DFT results

formula	symmetry	system	functional	result
CoO2	P-3c1, No. 165	-	r²SCAN+U+rVV10	net moment 0.0 μB/atom
PdPtSe2	P42/m	(121) surface	r2SCAN	ionization energy 5.5 eV
ZnGeO3 ilmenite	-	-	HSE06	theoretical band gap 4.4 eV
MoSb2O8	P2_1, No. 4	element: O	r2SCAN	energy of a vacancy of O in a face 1.69 eV